Simulation summary

We ran HISS on YSeF (P63/mmc) and found that its calculated smallest valence-to-conduction band gap at the same k-point is 3.116 eV.
When ordered Zr0.5Ti0.5Si0.5Ge0.5(010) surface (#6) (thickness t = 5.5 Å) is calculated with DFT-r2SCAN, the average nearest-neighbor distance is 2.543 Å, the film thickness measured between the outermost atomic centers is 4.009 Å and the shortest interatomic contact is 2.435 Å.
We ran DFT-HSE06 on substitutional cobalt on the vanadium site (Co_V) in B-vanadium(V) oxide (#15) (site fraction 1/8) and found that its calculated maximum gap around the Fermi energy is 2.014 eV, its calculated energy separation between the highest filled and lowest empty states is 2.014 eV, its net μ_spin per cell is 2 μ_B and its largest atomic spin magnetic moment is 1.001 μ_B. Experimentally, undoped V2O5 (Pmmn) has a band gap of 2.1 eV.
We ran DFT-r2SCAN on the (100) surface of HgZnSeTe (Pmn21) (4.3 Å film) and found that its surface energy is 0.18 J m⁻².
When ordered GaP0.2Sb0.8(100) surface (#44) (thickness t = 8.5 Å) is calculated with DFT (LDA), the calculated smallest valence-to-conduction band gap at the same k-point is 0.745 eV.
We ran HISS on substitutional nitrogen on the arsenic site (NAs) (site 2 of 5) in In2Ga2BAs5 (#8) (site fraction 1/15) and found that its calculated maximum gap around the Fermi energy is 0.960 eV and its calculated energy separation between the highest filled and lowest empty states is 0.960 eV.
When Zr5CN4(010) surface (#71) (thickness t = 4.6 Å) is calculated with AM05 (remark: doubtful: it includes the strain energy of another functional's geometry), the surface energy is 1.74 J m⁻².
We ran r²SCAN+D3(BJ)-ATM on titanium substituting for iodine (site 2 of 4) in triclinic NaAuI$_{4}$O$_{12}$ (No. 1) (on 1 of 8 sublattice sites) and found that its net μ_spin per cell is 1 μ_B and its largest atomic spin magnetic moment is 0.265 μ_B.